Q: What does DFT (r2SCAN) give for VMgNa<sub>2</sub>F<sub>7</sub> (space group Imma)?
A: The magnetic moment is 0.18 μB/atom.

Q: What does revPBE give for ScBi2FeO6 (space group R3) (+6.75% shear strain between [11-20] and [0001]) (remark: not the ground state)?
A: The magnetic moment is 0.50 μB/atom.

Task: estimate the PBE+U result for Rb$_2$KNi$_2$O$_4$ (space group Cmcm).
Answer: magnetic moment 0.00 μB/atom

Experimentally, Co (Fm-3m) has a saturation moment per atom of 1.7 μB (fcc, bulk phase value).
Q: What does RPBE give for face-centered cubic Co?
A: The magnetic moment is 1.65 μB/atom.